Relaxed structures from a DFT study of these cases:
- the reaction Ge(acac)* + Hacac(g) → Ge(acac)2* + H* (on O) at a top Ge atom (originally bonded to 5 O) on bare rutile GeO2(110)
- a top Ge atom (originally bonded to 5 O) carrying 1 acac (the surface has 1 H on its O atoms) on bare rutile GeO2(110)
- a top Ge atom (originally bonded to 5 O) carrying 2 acac (the surface has 2 H on its O atoms) on bare rutile GeO2(110)

They can include metastable forms and reference structures, such as a clean host or a free molecule. Learned potentials proposed many of the starting structures, and made any amorphous part.

A slab (C10Ge64H16O132), relaxed in r2SCAN+rVV10 with the first 96 atoms held:
222
Lattice="13.0533 0 0 -5.9274 10.9367 0 0 0 32.5" pbc="T T F"
O 6.525 0 6
O 9.047 1.367 6
O 11.57 2.734 6
O 1.039 4.101 6
O 3.561 5.469 6
O 6.084 6.836 6
O 8.606 8.203 6
O -1.925 9.57 6
Ge 7.786 0.684 7.066
Ge 10.309 2.051 7.066
Ge -0.222 3.418 7.066
Ge 2.3 4.785 7.066
Ge 4.822 6.152 7.066
Ge 7.345 7.519 7.066
Ge -3.186 8.886 7.066
Ge -0.664 10.253 7.066
O 11.24 0.332 7.162
O 4.332 1.034 7.163
O 0.709 1.699 7.162
O 6.855 2.402 7.163
O 3.231 3.066 7.162
O 9.377 3.769 7.163
O 5.753 4.434 7.162
O -1.154 5.136 7.163
O 8.276 5.801 7.162
O 1.369 6.503 7.163
O -2.255 7.168 7.162
O 3.891 7.87 7.163
O 0.267 8.535 7.162
O 6.414 9.237 7.163
O 2.79 9.902 7.162
O -4.117 10.604 7.163
Ge 13.052 0 7.459
Ge 2.521 1.367 7.459
Ge 5.043 2.734 7.459
Ge 7.566 4.101 7.459
Ge 10.088 5.468 7.459
Ge -0.443 6.835 7.459
Ge 2.079 8.203 7.459
Ge 4.602 9.57 7.459
O 6.525 0 8.44
O 9.047 1.367 8.44
O 11.569 2.734 8.44
O 1.038 4.101 8.44
O 3.561 5.468 8.44
O 6.083 6.835 8.44
O 8.606 8.202 8.44
O -1.925 9.569 8.44
O 13.051 0 9.256
O 2.52 1.367 9.256
O 5.043 2.734 9.256
O 7.565 4.101 9.256
O 10.087 5.468 9.256
O -0.444 6.836 9.256
O 2.079 8.203 9.256
O 4.601 9.57 9.256
Ge 6.524 0 10.282
Ge 9.046 1.367 10.282
Ge 11.569 2.734 10.282
Ge 1.038 4.101 10.282
Ge 3.56 5.468 10.282
Ge 6.083 6.835 10.282
Ge 8.605 8.202 10.282
Ge -1.926 9.569 10.282
O 4.682 0.388 10.39
O 10.889 0.978 10.391
O 7.204 1.756 10.39
O 0.358 2.345 10.391
O 9.727 3.123 10.39
O 2.88 3.713 10.391
O -0.804 4.49 10.39
O 5.403 5.08 10.391
O 1.718 5.857 10.39
O 7.925 6.447 10.391
O 4.241 7.224 10.39
O -2.606 7.814 10.391
O 6.763 8.591 10.39
O -0.083 9.181 10.391
O -3.768 9.958 10.39
O 2.439 10.548 10.391
Ge 1.259 0.683 10.512
Ge 3.781 2.051 10.512
Ge 6.304 3.418 10.512
Ge 8.826 4.785 10.512
Ge -1.705 6.152 10.512
Ge 0.818 7.519 10.512
Ge 3.34 8.886 10.512
Ge 5.862 10.253 10.512
O 13.051 0 11.677
O 2.52 1.367 11.677
O 5.043 2.734 11.677
O 7.565 4.101 11.677
O 10.087 5.468 11.677
O -0.444 6.835 11.677
O 2.079 8.202 11.677
O 4.601 9.569 11.677
O 1.048 4.107 12.245
O 6.084 6.833 12.212
O -1.936 9.564 12.247
O 6.52 0.004 12.252
O 9.046 1.369 12.252
O -1.485 2.738 12.252
O 3.59 5.478 12.262
O 8.579 8.184 12.265
Ge 7.789 0.678 13.415
Ge 10.309 2.047 13.415
Ge -0.212 3.422 13.405
Ge 2.323 4.799 13.401
Ge -3.212 8.872 13.403
Ge -0.676 10.248 13.406
O 11.202 0.395 13.549
O 4.356 0.973 13.521
O 0.679 1.758 13.533
O 3.203 3.116 13.534
O -1.115 5.08 13.528
Ge 4.867 6.19 13.467
O 1.395 6.455 13.541
O -2.279 7.22 13.531
Ge 7.292 7.489 13.475
O 3.902 7.837 13.547
O 0.233 8.594 13.54
O -4.095 10.553 13.546
Ge 13.047 0.002 13.642
Ge 2.517 1.366 13.637
O 6.897 2.344 13.558
Ge 5.04 2.727 13.603
O 9.405 3.704 13.557
Ge 7.565 4.105 13.636
O 5.737 4.461 13.561
Ge -2.957 5.467 13.612
O 8.262 5.827 13.556
Ge -0.442 6.837 13.644
O 6.437 9.204 13.552
O 2.755 9.967 13.551
Ge 2.077 8.208 13.65
Ge 4.604 9.564 13.66
O 6.513 0.006 14.669
O 9.046 1.371 14.681
O -1.48 2.742 14.668
O 1.05 4.098 14.658
O 3.554 5.467 14.665
O 6.082 6.824 14.666
O -4.439 8.194 14.669
O -1.937 9.573 14.661
O -0.015 0.046 15.497
O 2.516 1.366 15.495
O 5.028 2.668 15.45
O -2.91 5.467 15.459
O -0.439 6.84 15.496
O 2.055 8.218 15.505
O 4.595 9.578 15.517
O 7.575 4.102 15.558
H 5.88 5.739 16.261
Ge 1.054 4.103 16.447
Ge 9.043 1.372 16.472
Ge -1.488 2.758 16.452
Ge 3.548 5.561 16.452
H 6.288 7.882 16.466
Ge 8.614 8.112 16.456
Ge -1.943 9.572 16.45
Ge 0.6 10.921 16.453
Ge 6.234 3.367 16.71
Ge 8.886 4.923 16.75
O 5.351 5.032 16.702
O 4.706 0.333 16.782
O 10.855 1.06 16.782
O 7.217 1.727 16.766
Ge 3.745 2.049 16.849
O 0.328 2.409 16.776
O 9.738 3.096 16.766
O 2.861 3.796 16.775
O -0.756 4.442 16.757
O 1.708 5.802 16.762
O -2.589 7.869 16.766
O 6.852 8.626 16.763
O -0.128 9.241 16.761
O -3.751 9.871 16.781
Ge 5.852 10.265 16.841
O 2.398 10.625 16.785
Ge 1.246 0.665 16.853
Ge -1.654 6.17 16.862
O 8.013 6.507 16.86
O 4.177 7.129 16.879
Ge 0.821 7.534 16.864
Ge 3.38 8.772 16.878
O 2.503 1.361 17.941
O 5.048 2.728 17.902
O -2.886 5.406 17.928
O 13.024 0.026 17.951
O 7.564 4.093 17.966
O -0.423 6.849 17.962
O 2.026 8.273 17.973
O 4.597 9.585 17.955
H 5.921 0.288 19.329
H 9.548 0.451 19.29
H 11.697 1.605 19.349
H -1.434 3.42 19.309
H 3.478 4.817 19.315
H 5.562 7.742 19.27
H -3.871 7.919 19.33
H 7.686 8.94 19.328
H 1.49 10.198 19.324
H 3.411 6.621 19.414
C 9.042 1.374 19.561
C 6.06 6.839 19.601
Ge 7.544 4.116 19.726
C 6.887 0.085 19.804
C 7.672 1.343 19.83
C 9.802 2.511 19.839
C 11.284 2.505 19.809
C 3.821 5.71 19.848
C 7.43 6.866 19.835
C 8.22 8.12 19.809
C 5.304 5.708 19.866
O 6.988 2.394 20.164
O 9.282 3.649 20.187
O 5.821 4.553 20.202
O 8.126 5.811 20.164
H -1.395 2.575 20.835
H 8.449 8.412 20.839
H 0.728 10.732 20.835
H 3.456 5.601 20.874

A slab (C10Ge64H16O132), relaxed in r2SCAN+rVV10 with the first 96 atoms held:
222
Lattice="13.0533 0 0 -5.9274 10.9367 0 0 0 32.5" pbc="T T F"
O 6.525 0 6
O 9.047 1.367 6
O 11.57 2.734 6
O 1.039 4.101 6
O 3.561 5.469 6
O 6.084 6.836 6
O 8.606 8.203 6
O -1.925 9.57 6
Ge 7.786 0.684 7.066
Ge 10.309 2.051 7.066
Ge -0.222 3.418 7.066
Ge 2.3 4.785 7.066
Ge 4.822 6.152 7.066
Ge 7.345 7.519 7.066
Ge -3.186 8.886 7.066
Ge -0.664 10.253 7.066
O 11.24 0.332 7.162
O 4.332 1.034 7.163
O 0.709 1.699 7.162
O 6.855 2.402 7.163
O 3.231 3.066 7.162
O 9.377 3.769 7.163
O 5.753 4.434 7.162
O -1.154 5.136 7.163
O 8.276 5.801 7.162
O 1.369 6.503 7.163
O -2.255 7.168 7.162
O 3.891 7.87 7.163
O 0.267 8.535 7.162
O 6.414 9.237 7.163
O 2.79 9.902 7.162
O -4.117 10.604 7.163
Ge 13.052 0 7.459
Ge 2.521 1.367 7.459
Ge 5.043 2.734 7.459
Ge 7.566 4.101 7.459
Ge 10.088 5.468 7.459
Ge -0.443 6.835 7.459
Ge 2.079 8.203 7.459
Ge 4.602 9.57 7.459
O 6.525 0 8.44
O 9.047 1.367 8.44
O 11.569 2.734 8.44
O 1.038 4.101 8.44
O 3.561 5.468 8.44
O 6.083 6.835 8.44
O 8.606 8.202 8.44
O -1.925 9.569 8.44
O 13.051 0 9.256
O 2.52 1.367 9.256
O 5.043 2.734 9.256
O 7.565 4.101 9.256
O 10.087 5.468 9.256
O -0.444 6.836 9.256
O 2.079 8.203 9.256
O 4.601 9.57 9.256
Ge 6.524 0 10.282
Ge 9.046 1.367 10.282
Ge 11.569 2.734 10.282
Ge 1.038 4.101 10.282
Ge 3.56 5.468 10.282
Ge 6.083 6.835 10.282
Ge 8.605 8.202 10.282
Ge -1.926 9.569 10.282
O 4.682 0.388 10.39
O 10.889 0.978 10.391
O 7.204 1.756 10.39
O 0.358 2.345 10.391
O 9.727 3.123 10.39
O 2.88 3.713 10.391
O -0.804 4.49 10.39
O 5.403 5.08 10.391
O 1.718 5.857 10.39
O 7.925 6.447 10.391
O 4.241 7.224 10.39
O -2.606 7.814 10.391
O 6.763 8.591 10.39
O -0.083 9.181 10.391
O -3.768 9.958 10.39
O 2.439 10.548 10.391
Ge 1.259 0.683 10.512
Ge 3.781 2.051 10.512
Ge 6.304 3.418 10.512
Ge 8.826 4.785 10.512
Ge -1.705 6.152 10.512
Ge 0.818 7.519 10.512
Ge 3.34 8.886 10.512
Ge 5.862 10.253 10.512
O 13.051 0 11.677
O 2.52 1.367 11.677
O 5.043 2.734 11.677
O 7.565 4.101 11.677
O 10.087 5.468 11.677
O -0.444 6.835 11.677
O 2.079 8.202 11.677
O 4.601 9.569 11.677
O 6.526 0.004 12.25
O 11.568 2.734 12.249
O 1.045 4.102 12.244
O 3.569 5.465 12.245
O 8.601 8.191 12.25
O -1.929 9.566 12.243
O 9.048 1.367 12.251
O 6.081 6.835 12.257
Ge 7.79 0.678 13.419
Ge 10.311 2.045 13.415
Ge -0.215 3.419 13.406
Ge 2.307 4.79 13.418
Ge 4.817 6.153 13.434
Ge 7.342 7.509 13.433
Ge -3.192 8.883 13.409
Ge -0.667 10.251 13.408
O 11.211 0.385 13.543
O 4.355 0.971 13.513
O 0.676 1.752 13.537
O 6.891 2.349 13.548
O 3.198 3.115 13.529
O 9.404 3.712 13.544
O -1.115 5.081 13.517
O 1.398 6.454 13.533
O -2.28 7.223 13.529
O 3.92 7.822 13.548
O 0.235 8.593 13.535
O 6.441 9.176 13.549
O 2.762 9.958 13.545
O -4.094 10.549 13.534
Ge 2.517 1.364 13.643
Ge 5.035 2.724 13.616
Ge 7.57 4.093 13.641
O 5.735 4.478 13.561
Ge -2.952 5.468 13.614
O 8.249 5.843 13.559
Ge -0.438 6.837 13.645
Ge 7.123 10.932 13.645
Ge 2.078 8.204 13.657
Ge 4.603 9.564 13.666
O 6.518 0.008 14.665
O 9.048 1.374 14.673
O -1.485 2.743 14.662
O 1.04 4.103 14.658
O 3.554 5.47 14.657
O 6.068 6.844 14.687
O -4.444 8.207 14.661
O -1.932 9.574 14.659
O 5.017 2.658 15.446
O -2.904 5.463 15.45
H 6.292 6.255 15.448
O 13.042 0.014 15.496
O 2.512 1.346 15.492
O 7.575 4.113 15.538
O -0.428 6.831 15.491
O 2.057 8.226 15.499
O 4.602 9.588 15.512
Ge 6.525 0.007 16.459
Ge 9.022 1.396 16.473
Ge -1.482 2.762 16.451
Ge 1.078 4.115 16.454
Ge 3.666 5.536 16.476
Ge 8.618 8.125 16.459
Ge -1.929 9.568 16.454
O 7.205 1.755 16.748
Ge 6.163 3.449 16.726
Ge 8.877 4.92 16.737
O 5.358 5.048 16.708
O 4.699 0.327 16.772
O 10.846 1.072 16.769
O 0.33 2.411 16.751
O 9.74 3.111 16.755
O 2.853 3.76 16.762
O -0.748 4.445 16.762
O 1.761 5.801 16.764
O 8.001 6.511 16.785
O -2.584 7.867 16.755
O 6.871 8.64 16.841
O -0.116 9.242 16.753
O -3.748 9.868 16.774
Ge 5.844 10.282 16.845
O 2.397 10.639 16.781
Ge 1.243 0.67 16.854
Ge 3.736 2.044 16.86
Ge -1.648 6.168 16.859
O 4.197 7.167 16.855
Ge 0.846 7.518 16.863
H 6.296 7.853 16.919
Ge 3.384 8.777 16.878
O 13.009 0.063 17.95
O 2.497 1.341 17.947
O 5.046 2.674 17.918
O -2.903 5.428 17.914
O 7.573 4.107 17.956
O -0.411 6.843 17.954
O 2.031 8.282 17.973
O 4.595 9.601 17.956
H 5.915 0.338 19.311
H 9.537 0.472 19.279
H 11.695 1.615 19.337
H -1.423 3.429 19.306
H 3.47 4.844 19.331
H 5.568 7.79 19.327
H -3.87 7.945 19.344
H 1.473 10.23 19.32
H 3.418 6.651 19.375
H 7.699 8.978 19.398
C 9.038 1.397 19.55
C 6.067 6.876 19.626
Ge 7.552 4.142 19.712
C 6.873 0.123 19.795
C 7.669 1.374 19.825
C 9.804 2.53 19.829
C 11.287 2.514 19.8
C 3.822 5.749 19.835
C 5.304 5.737 19.852
C 7.433 6.894 19.865
C 8.233 8.143 19.851
O 6.994 2.427 20.169
O 9.292 3.671 20.174
O 5.817 4.577 20.161
O 8.127 5.831 20.175
H -1.394 2.576 20.828
H 0.702 10.774 20.823
H 3.459 5.681 20.866
H 8.493 8.407 20.881

A slab (C10Ge64H16O132), relaxed in r2SCAN+rVV10 with the first 96 atoms held:
222
Lattice="13.0533 0 0 -5.9274 10.9367 0 0 0 32.5" pbc="T T F"
O 6.525 0 6
O 9.047 1.367 6
O 11.57 2.734 6
O 1.039 4.101 6
O 3.561 5.469 6
O 6.084 6.836 6
O 8.606 8.203 6
O -1.925 9.57 6
Ge 7.786 0.684 7.066
Ge 10.309 2.051 7.066
Ge -0.222 3.418 7.066
Ge 2.3 4.785 7.066
Ge 4.822 6.152 7.066
Ge 7.345 7.519 7.066
Ge -3.186 8.886 7.066
Ge -0.664 10.253 7.066
O 11.24 0.332 7.162
O 4.332 1.034 7.163
O 0.709 1.699 7.162
O 6.855 2.402 7.163
O 3.231 3.066 7.162
O 9.377 3.769 7.163
O 5.753 4.434 7.162
O -1.154 5.136 7.163
O 8.276 5.801 7.162
O 1.369 6.503 7.163
O -2.255 7.168 7.162
O 3.891 7.87 7.163
O 0.267 8.535 7.162
O 6.414 9.237 7.163
O 2.79 9.902 7.162
O -4.117 10.604 7.163
Ge 13.052 0 7.459
Ge 2.521 1.367 7.459
Ge 5.043 2.734 7.459
Ge 7.566 4.101 7.459
Ge 10.088 5.468 7.459
Ge -0.443 6.835 7.459
Ge 2.079 8.203 7.459
Ge 4.602 9.57 7.459
O 6.525 0 8.44
O 9.047 1.367 8.44
O 11.569 2.734 8.44
O 1.038 4.101 8.44
O 3.561 5.468 8.44
O 6.083 6.835 8.44
O 8.606 8.202 8.44
O -1.925 9.569 8.44
O 13.051 0 9.256
O 2.52 1.367 9.256
O 5.043 2.734 9.256
O 7.565 4.101 9.256
O 10.087 5.468 9.256
O -0.444 6.836 9.256
O 2.079 8.203 9.256
O 4.601 9.57 9.256
Ge 6.524 0 10.282
Ge 9.046 1.367 10.282
Ge 11.569 2.734 10.282
Ge 1.038 4.101 10.282
Ge 3.56 5.468 10.282
Ge 6.083 6.835 10.282
Ge 8.605 8.202 10.282
Ge -1.926 9.569 10.282
O 4.682 0.388 10.39
O 10.889 0.978 10.391
O 7.204 1.756 10.39
O 0.358 2.345 10.391
O 9.727 3.123 10.39
O 2.88 3.713 10.391
O -0.804 4.49 10.39
O 5.403 5.08 10.391
O 1.718 5.857 10.39
O 7.925 6.447 10.391
O 4.241 7.224 10.39
O -2.606 7.814 10.391
O 6.763 8.591 10.39
O -0.083 9.181 10.391
O -3.768 9.958 10.39
O 2.439 10.548 10.391
Ge 1.259 0.683 10.512
Ge 3.781 2.051 10.512
Ge 6.304 3.418 10.512
Ge 8.826 4.785 10.512
Ge -1.705 6.152 10.512
Ge 0.818 7.519 10.512
Ge 3.34 8.886 10.512
Ge 5.862 10.253 10.512
O 13.051 0 11.677
O 2.52 1.367 11.677
O 5.043 2.734 11.677
O 7.565 4.101 11.677
O 10.087 5.468 11.677
O -0.444 6.835 11.677
O 2.079 8.202 11.677
O 4.601 9.569 11.677
O 6.082 6.829 12.197
O -1.939 9.569 12.248
O 6.516 0.009 12.253
O 9.039 1.377 12.254
O -1.486 2.744 12.252
O 1.057 4.107 12.251
O 3.593 5.478 12.274
O 8.58 8.184 12.262
Ge 7.787 0.68 13.418
Ge 10.307 2.052 13.416
Ge -0.208 3.426 13.406
Ge 2.333 4.803 13.42
Ge -3.214 8.869 13.405
Ge -0.675 10.244 13.406
O 11.197 0.402 13.546
O 4.358 0.976 13.538
O 0.674 1.756 13.528
O 3.206 3.108 13.547
O -1.113 5.082 13.53
O 8.269 5.831 13.544
Ge 4.874 6.195 13.484
O 1.404 6.456 13.55
O -2.273 7.22 13.533
Ge 7.285 7.492 13.464
O 0.233 8.592 13.538
O 6.432 9.214 13.546
O 2.751 9.971 13.545
O -4.101 10.549 13.535
Ge 13.04 0.002 13.638
Ge 2.51 1.358 13.61
O 6.887 2.347 13.584
Ge 5.038 2.727 13.607
O 9.403 3.706 13.564
Ge 7.563 4.118 13.633
O 5.734 4.451 13.574
Ge -2.957 5.47 13.612
Ge -0.436 6.835 13.644
O 3.897 7.842 13.553
Ge 2.078 8.211 13.65
Ge 4.6 9.568 13.659
O 6.094 6.839 14.642
O 6.511 0.003 14.669
O 9.038 1.375 14.683
O -1.48 2.744 14.667
O 1.056 4.097 14.664
O 3.584 5.448 14.687
O -4.438 8.19 14.667
O -1.939 9.572 14.66
O 13.024 0.033 15.5
O 2.481 1.326 15.462
O 4.997 2.681 15.508
O -2.904 5.476 15.461
O -0.416 6.832 15.5
O 2.046 8.238 15.508
O 4.572 9.604 15.515
O 7.568 4.148 15.551
Ge -1.94 9.552 16.448
Ge 6.512 0.008 16.452
Ge 9.016 1.408 16.473
Ge -1.486 2.753 16.451
Ge 1.079 4.094 16.456
Ge 3.677 5.541 16.482
H 6.272 7.818 16.535
Ge 8.6 8.113 16.455
O 4.681 0.343 16.743
Ge 6.223 3.487 16.676
O 10.835 1.071 16.789
O 7.165 1.788 16.752
Ge 3.661 1.994 16.752
O 0.319 2.389 16.776
O 9.731 3.116 16.755
O 2.843 3.708 16.793
O -0.737 4.436 16.758
Ge 8.898 4.947 16.753
O 1.784 5.775 16.785
O 4.212 7.164 16.843
O -2.577 7.862 16.765
O 6.826 8.604 16.753
O -0.129 9.257 16.782
O -3.761 9.854 16.779
Ge 5.825 10.248 16.838
O 2.369 10.676 16.816
Ge 1.202 0.635 16.858
Ge -1.635 6.169 16.866
O 8.045 6.524 16.923
Ge 0.853 7.512 16.862
Ge 3.387 8.76 16.87
O 5.247 4.929 17.027
O 2.489 1.307 17.923
O -2.858 5.395 17.935
O 12.993 -0.001 17.961
O 5.037 2.533 17.988
O 7.585 4.087 17.966
O -0.391 6.835 17.962
O 2.036 8.276 17.975
O 4.57 9.599 17.961
H 4.72 3.164 18.65
H 5.896 0.339 19.332
H 9.503 0.501 19.307
H -1.46 3.45 19.3
H 3.408 6.768 19.329
H 5.571 7.844 19.297
H 11.66 1.635 19.361
H 3.338 4.978 19.396
H -3.864 7.929 19.36
H 7.719 8.984 19.355
H 1.466 10.258 19.362
C 9.007 1.426 19.585
C 6.05 6.922 19.606
Ge 7.533 4.173 19.713
C 6.853 0.148 19.828
C 11.259 2.543 19.816
C 5.265 5.797 19.799
C 3.784 5.876 19.83
C 8.233 8.153 19.84
C 7.64 1.405 19.853
C 9.777 2.56 19.855
C 7.413 6.919 19.856
O 5.749 4.604 20.056
O 6.956 2.464 20.188
O 9.264 3.699 20.202
O 8.084 5.847 20.2
H -1.413 2.623 20.838
H 3.465 5.904 20.878
H 8.466 8.437 20.871
H 0.678 10.804 20.858

A slab (C10Ge64H16O132), relaxed in r2SCAN+rVV10 with the first 96 atoms held:
222
Lattice="13.0533 0 0 -5.9274 10.9367 0 0 0 32.5" pbc="T T F"
O 6.525 0 6
O 9.047 1.367 6
O 11.57 2.734 6
O 1.039 4.101 6
O 3.561 5.469 6
O 6.084 6.836 6
O 8.606 8.203 6
O -1.925 9.57 6
Ge 7.786 0.684 7.066
Ge 10.309 2.051 7.066
Ge -0.222 3.418 7.066
Ge 2.3 4.785 7.066
Ge 4.822 6.152 7.066
Ge 7.345 7.519 7.066
Ge -3.186 8.886 7.066
Ge -0.664 10.253 7.066
O 11.24 0.332 7.162
O 4.332 1.034 7.163
O 0.709 1.699 7.162
O 6.855 2.402 7.163
O 3.231 3.066 7.162
O 9.377 3.769 7.163
O 5.753 4.434 7.162
O -1.154 5.136 7.163
O 8.276 5.801 7.162
O 1.369 6.503 7.163
O -2.255 7.168 7.162
O 3.891 7.87 7.163
O 0.267 8.535 7.162
O 6.414 9.237 7.163
O 2.79 9.902 7.162
O -4.117 10.604 7.163
Ge 13.052 0 7.459
Ge 2.521 1.367 7.459
Ge 5.043 2.734 7.459
Ge 7.566 4.101 7.459
Ge 10.088 5.468 7.459
Ge -0.443 6.835 7.459
Ge 2.079 8.203 7.459
Ge 4.602 9.57 7.459
O 6.525 0 8.44
O 9.047 1.367 8.44
O 11.569 2.734 8.44
O 1.038 4.101 8.44
O 3.561 5.468 8.44
O 6.083 6.835 8.44
O 8.606 8.202 8.44
O -1.925 9.569 8.44
O 13.051 0 9.256
O 2.52 1.367 9.256
O 5.043 2.734 9.256
O 7.565 4.101 9.256
O 10.087 5.468 9.256
O -0.444 6.836 9.256
O 2.079 8.203 9.256
O 4.601 9.57 9.256
Ge 6.524 0 10.282
Ge 9.046 1.367 10.282
Ge 11.569 2.734 10.282
Ge 1.038 4.101 10.282
Ge 3.56 5.468 10.282
Ge 6.083 6.835 10.282
Ge 8.605 8.202 10.282
Ge -1.926 9.569 10.282
O 4.682 0.388 10.39
O 10.889 0.978 10.391
O 7.204 1.756 10.39
O 0.358 2.345 10.391
O 9.727 3.123 10.39
O 2.88 3.713 10.391
O -0.804 4.49 10.39
O 5.403 5.08 10.391
O 1.718 5.857 10.39
O 7.925 6.447 10.391
O 4.241 7.224 10.39
O -2.606 7.814 10.391
O 6.763 8.591 10.39
O -0.083 9.181 10.391
O -3.768 9.958 10.39
O 2.439 10.548 10.391
Ge 1.259 0.683 10.512
Ge 3.781 2.051 10.512
Ge 6.304 3.418 10.512
Ge 8.826 4.785 10.512
Ge -1.705 6.152 10.512
Ge 0.818 7.519 10.512
Ge 3.34 8.886 10.512
Ge 5.862 10.253 10.512
O 13.051 0 11.677
O 2.52 1.367 11.677
O 5.043 2.734 11.677
O 7.565 4.101 11.677
O 10.087 5.468 11.677
O -0.444 6.835 11.677
O 2.079 8.202 11.677
O 4.601 9.569 11.677
O 6.511 0.004 12.247
O 9.047 1.377 12.245
O -1.479 2.747 12.242
O 6.068 6.84 12.22
O 1.063 4.122 12.254
O 3.581 5.486 12.294
O 8.568 8.195 12.28
O -1.955 9.573 12.255
Ge 7.781 0.685 13.403
Ge 10.313 2.061 13.404
Ge -0.205 3.439 13.391
Ge -3.225 8.865 13.427
Ge -0.684 10.248 13.408
O 11.21 0.411 13.534
O 4.361 0.977 13.539
O 0.68 1.758 13.532
O 6.892 2.338 13.548
O 3.209 3.112 13.527
O 9.413 3.711 13.544
O 5.744 4.463 13.538
Ge 2.348 4.81 13.47
O -1.125 5.09 13.542
O 8.249 5.835 13.538
Ge 4.852 6.167 13.51
O -2.291 7.222 13.523
Ge 7.271 7.494 13.482
O 0.22 8.596 13.514
O 2.75 9.981 13.518
Ge -0.009 0.016 13.63
Ge 2.524 1.373 13.615
Ge 5.043 2.741 13.614
Ge 7.563 4.107 13.63
Ge 10.079 5.478 13.606
O 1.394 6.463 13.574
Ge -0.448 6.843 13.634
O 3.888 7.845 13.556
Ge 2.069 8.218 13.637
O 6.436 9.228 13.566
Ge 4.595 9.574 13.616
O -4.104 10.554 13.573
O 6.516 0 14.668
O 9.056 1.367 14.665
O -1.474 2.748 14.658
O 1.047 4.086 14.653
O 6.056 6.858 14.672
O 8.592 8.164 14.708
O -1.942 9.556 14.673
O 3.603 5.425 14.762
O -0.012 0.084 15.534
O 2.535 1.393 15.469
O 5.035 2.74 15.469
O 7.594 4.082 15.501
O -2.961 5.504 15.462
O -0.483 6.88 15.49
O 2.002 8.306 15.477
O 4.577 9.629 15.461
H 5.026 7.274 15.969
Ge 9.066 1.362 16.447
Ge -1.467 2.754 16.443
Ge 1.07 4.126 16.436
Ge 6.502 0.011 16.454
O 4.207 7.245 16.543
Ge 8.489 8.168 16.505
Ge -1.963 9.569 16.465
O 4.694 0.347 16.734
Ge 6.26 3.398 16.734
O -0.75 4.445 16.735
Ge 8.899 4.832 16.739
Ge 3.627 5.5 16.698
O 1.721 5.821 16.664
Ge 1.323 0.732 16.75
O 10.889 1.053 16.775
O 7.25 1.732 16.756
O 0.345 2.409 16.765
O 9.751 3.076 16.755
O 2.852 3.757 16.754
Ge 0.823 7.526 16.813
O -2.683 7.883 16.812
Ge 3.325 8.898 16.822
O -0.14 9.253 16.803
O -3.745 9.946 16.781
Ge 5.859 10.182 16.754
O 2.388 10.627 16.786
Ge 3.779 2.073 16.873
Ge -1.686 6.192 16.854
O 6.893 8.722 16.903
O 5.451 5.101 16.965
O 7.92 6.468 16.99
O 2.511 1.374 17.933
O 5.101 2.657 17.918
O 7.568 4.179 17.913
O -2.883 5.384 17.906
O -0.426 6.857 17.937
O 2.088 8.188 17.914
O 4.571 9.649 17.893
O -0.021 0.158 18.009
Ge 6.663 5.771 18.342
O 3.495 5.582 18.587
H -5.584 10.422 18.599
O 5.744 7.253 18.773
H 1 6.154 19.488
C 3.111 6.216 19.616
O 8.013 6.299 19.604
O 5.823 4.78 19.733
C 5.139 7.633 19.86
H 5.715 9.635 20.033
H -2.525 5.8 20.227
C 1.786 5.835 20.182
H 1.736 4.745 20.251
C 3.908 7.172 20.274
H 5.429 2.305 20.386
C 8.479 5.508 20.508
C 6.484 4.098 20.598
C 5.838 8.715 20.613
H 6.902 8.484 20.68
C 7.796 4.385 20.973
C 9.809 5.898 21.046
C 5.716 2.976 21.201
H 1.601 6.281 21.157
H 3.493 7.623 21.164
H -3.259 6.952 21.331
H 4.786 3.362 21.625
H 5.417 8.869 21.605
H 8.271 3.763 21.717
H 10.11 5.286 21.893
H 6.28 2.444 21.963
